Calculated properties

## monoclinic Rb2BiSbO4 in No. 5, uniaxially strained by +3% along [100]
r²SCAN results
longest Bi–neighbour distance in the first coordination sphere: 2.310 Å
mean transverse normal strain: -1.077 %

## orthorhombic BiNbO4 in No. 36
r²SCAN results
longest Bi–neighbour distance in the first coordination sphere: 2.791 Å

## monoclinic Ag2BiAsO6 in No. 5, uniaxially strained by +1.2% along [100]
r²SCAN results
longest Bi–neighbour distance in the first coordination sphere: 2.137 Å
mean transverse normal strain: -0.509 %